Calculated properties

[transition-state theory on ωB97M-V//r2SCAN+rVV10] amorphous HfO2 with 6.7×10¹⁴ OH/cm², (cyclopentadienyl)tris(dimethylamido)hafnium adsorbed on a full inhibitor layer of acetic acid (bound by AcOH + OH* → C2H3O2* + H2O; 6.7 per nm²), less one molecule per cell,, 1.19 nm² surface unit cell, gas-phase pressure of 10 Pa (remark: not checked against measurements; a better pose may have been missed; one patch of a glass that a learned potential made; with estimated vibrations): log10 of the equilibrium fractional coverage by the intact molecule at 250 °C, ignoring reactions = -7.5
[transition-state theory on rev-vdW-DF2//r2SCAN+rVV10] pristine (100) surface of TiN, tricarbonyl(2,3-dimethylbutadiene)ruthenium adsorbed on a full inhibitor layer of aniline (bound by aniline → C6H6N* + ½ H2; 4.5 per nm²), less one molecule per cell,, 1.78 nm² surface unit cell, gas-phase pressure of 10 Pa (remark: not checked against measurements; with estimated vibrations): log10 of the equilibrium fractional coverage by the intact molecule at 250 °C, ignoring reactions = -13.0
[transition-state theory on r2SCAN+rVV10] bare tungsten(110), trimethoxy(propyl)silane adsorbed, 1.13 nm² surface unit cell, gas-phase pressure of 10 Pa (remark: the adsorbed molecule has a nearly broken bond): log10 of the equilibrium fractional coverage by the intact molecule at 250 °C, ignoring reactions = 0.0
[transition-state theory on r2SCAN+rVV10] methylated amorphous SiO2 with 2.8 Si-CH3/nm² and 1.4 OH/nm² (model of SiOCH), B2H6 adsorbed, 1.45 nm² surface unit cell, gas-phase pressure of 10 Pa (remark: not checked against measurements; one patch of a glass that a learned potential made; the slab may have a lower form): log10 of the equilibrium fractional coverage by the intact molecule at 250 °C, ignoring reactions = -7.4